Calculated properties

* HfZrSi2 (#26), +0.8% biaxial strain parallel to (010): SevenNet-l3i5 (machine-learned potential) volume 17.7 Å3/atom